At the GGA-PBEsol level, the band of the symmetric N-H stretch of NH2 bonded to N and Ru (one mode per cell) at the reacting site after the step O-Ru(EtCp)* + N2H4 → O-Ru(NHNH2)* + EtCpH (earlier: Ru(EtCp)(dmpd) binds at O-H and loses dmpd as Hdmpd; dmpd = 2,4-dimethylpentadienyl) on α-cristobalite SiO₂(101) with a single-silanol density of 4.9 nm⁻² (supercell cross-section 1.6 nm²) (remark: such values missed their lab check in r2SCAN+rVV10; the product may have lower forms) shows a harmonic wavenumber of 3296 cm-1. At the GGA-PBEsol level, the band of the symmetric stretch of H bonded to two B (the lower in wavenumber of 2 such; one mode per cell) at the reacting site after the step Si-H* + B2H6 → Si-B2H5* + H2 on Si(100)-(2×1), with one H on each dimer atom (1.2 nm² cell) (remark: the product may have lower forms) shows a harmonic wavenumber of 1996 cm-1.